{"formula": "P4/nmm AgLaOS(001) contacted by Pmmn Cu₃Al(001), lattice match 2", "xc": "r²SCAN+rVV10 with HSE06 band edges", "remark": "this method failed a lab check: a barrier's change between two metals on one substrate", "n-type Schottky barrier height [eV]": 1.54, "p-type Schottky barrier height [eV]": 0.855}
{"formula": "F4̄3m GaP(110) contacted by P6₃mc MoN(101̄0)", "xc": "r²SCAN+rVV10 with HSE06 band edges", "remark": "this method failed a lab check: a barrier's change between two metals on one substrate", "n-type Schottky barrier height [eV]": 0.883, "p-type Schottky barrier height [eV]": 1.33}
{"formula": "interface between TaN and AlGaAs₂(001)", "xc": "r²SCAN with HSE06 band edges", "remark": "this method failed a lab check: a barrier's change between two contacts on one III–V crystal; this method failed a lab check: a barrier's change between two nitrides or other such compounds on Si or Ge", "n-type Schottky barrier height [eV]": 1.24, "p-type Schottky barrier height [eV]": 0.494}
{"formula": "R3̄m Ba₃V₂O₈(011̄5) contacted by P6₃/mmc Hf(0001), lattice match 3", "xc": "r²SCAN+rVV10 with HSE06 band edges", "remark": "this method failed a lab check: a barrier's change between two metals on one substrate", "n-type Schottky barrier height [eV]": 0.627, "p-type Schottky barrier height [eV]": 4.72}
{"formula": "Pn3̄m Cu₂O(111) contacted by Fm3̄m PaN(111)", "xc": "r²SCAN+rVV10 with HSE06 band edges", "remark": "this method failed a lab check: a barrier's change between two metals on one substrate", "n-type Schottky barrier height [eV]": 0.538, "p-type Schottky barrier height [eV]": 1.41}
{"formula": "interface between Ag and ZnTe(110)", "xc": "r²SCAN with HSE06 band edges", "remark": "this method failed a lab check: a barrier's change between two contacts on one III–V crystal; this method failed a lab check: a barrier's change between two nitrides or other such compounds on Si or Ge", "n-type Schottky barrier height [eV]": 1.30, "p-type Schottky barrier height [eV]": 0.655}
{"formula": "interface between Rh and AlGaAs₂(110)", "xc": "r²SCAN with HSE06 band edges", "remark": "this method failed a lab check: a barrier's change between two contacts on one III–V crystal; this method failed a lab check: a barrier's change between two nitrides or other such compounds on Si or Ge", "n-type Schottky barrier height [eV]": 0.931, "p-type Schottky barrier height [eV]": 0.808}
{"formula": "Fm-3m Ag(100) on C2/c Bi2Se3O10(110), fit 2", "xc": "r²SCAN+rVV10 with HSE06 band edges", "remark": "this method failed a lab check: a barrier's change between two metals on one substrate", "n-type Schottky barrier height [eV]": 1.11, "p-type Schottky barrier height [eV]": 3.58}
{"formula": "Pm3̄m LaAlO₃(110) contacted by Fm3̄m Pd(100), lattice match 3", "xc": "r²SCAN+rVV10 with HSE06 band edges", "remark": "this method failed a lab check: a barrier's change between two metals on one substrate", "n-type Schottky barrier height [eV]": 1.99, "p-type Schottky barrier height [eV]": 2.88}
{"formula": "P6₃mc InN(112̄0) contacted by P4/mmm BaNb₇O₉(001)", "xc": "r²SCAN+rVV10 with HSE06 band edges", "remark": "this method failed a lab check: a barrier's change between two metals on one substrate", "n-type Schottky barrier height [eV]": -1.13, "p-type Schottky barrier height [eV]": 1.82}
{"formula": "C2/m TaSb2(20-1) on Fm-3m CsH(100)", "xc": "r²SCAN+rVV10 with HSE06 band edges", "remark": "this method failed a lab check: a barrier's change between two metals on one substrate", "n-type Schottky barrier height [eV]": 2.68, "p-type Schottky barrier height [eV]": 0.540}
{"formula": "Fd-3m LaRh2(110) on Fm-3m Li2S(110), fit 2", "xc": "r²SCAN+rVV10 with HSE06 band edges", "remark": "this method failed a lab check: a barrier's change between two metals on one substrate", "n-type Schottky barrier height [eV]": 1.58, "p-type Schottky barrier height [eV]": 2.74}